Calculated properties

Calculations on Ag₂SrF₄ in I4/mmm, No. 139 with r2SCAN meta-GGA yield a crystallographic density D_x of 6.16 g cm⁻³, an energy above the convex hull of competing phases of 20 meV/atom and a cohesive energy of 4.03 eV atom⁻¹.

Calculations on RuAu₂O₃ in Pm, No. 6 with r2SCAN meta-GGA yield a ΔE_f of -0.59 eV atom⁻¹.